compound & space group & system & theory & remark & lowest principal value of the elastic dipole difference, saddle point minus orientation-averaged ground state (positive = expansive) [eV] & second-largest eigenvalue of the migration dipole tensor P$_{sad}$ − ⟨P$_{gs}$⟩, ground state averaged over its orientations, positive sign for dilation [eV] & highest principal value of the activation elastic dipole tensor (saddle point minus orientation-averaged ground state, positive for expansion) [eV] \\
\hline
cubic yttrium oxide & - & hafnium diffusing interstitially, path: the lowest for long-range travel, charge +2 & HSE06 & not checked against measurements & -5.9 & 4.1 & 16.9 \\
GaP (gallium phosphide) & - & molybdenum diffusing interstitially, path: the lowest for long-range travel, charge 0 & r2SCAN & a change of spin could lower the barrier; not checked against measurements & 3.6 & 11.7 & 12.8 \\
monoclinic zirconia & - & platinum diffusing interstitially, path: the lowest for long-range travel along one line, charge +2 & r2SCAN & a rival form or path lies close; not checked against measurements & -2.1 & 15.2 & 19.0 \\
wurtzite beryllium oxide & - & beryllium-vacancy-assisted migration of beryllium-site indium, path: the lowest for long-range travel within one plane, charge -1 & r2SCAN & a rival form or path lies close; not checked against measurements & -2.7 & 2.3 & 12.7 \\
InP (indium phosphide) & - & tantalum diffusing interstitially, path: the lowest for long-range travel, charge +4 & HSE06 & the same calculation in r2SCAN missed its lab check & 0.4 & 2.8 & 2.8 \\
sinoite (disilicon dinitride oxide) & - & nitrogen-vacancy-assisted migration of nitrogen-site carbon, path: the lowest for long-range travel along one line, charge 0 & PBEsol & a rival form or path lies close; not checked against measurements & -4.6 & 8.0 & 10.7 \\
hexagonal La2O3 & P-3m1 & Ta migration by the interstitial mechanism, path: the lowest for long-range travel within one plane, charge +2 & HSE06 & a rival form or path lies close; the supercell may bias an open shell's anisotropy; not checked against measurements & 8.8 & 11.1 & 16.7 \\